First-principles data

Calculations on rhombohedral Pt1 S4 W1 [R3m] with PBE (remark: doubtful: it includes the strain energy of another functional's geometry) yield a formation energy of -0.27 eV per atom. With PBEsol, we obtain for rhombohedral Pb1 Ru4 Si3 [R3] a formation energy of -0.26 eV per atom. With PET-OMat-S (machine-learned potential), we obtain for orthorhombic Ge1 Si1 Ta2 [Pmmm] a formation energy of -0.11 eV per atom. Calculations on orthorhombic Ge1 O8 Zr3 [Cmmm] with PBE yield a formation energy of -2.91 eV per atom.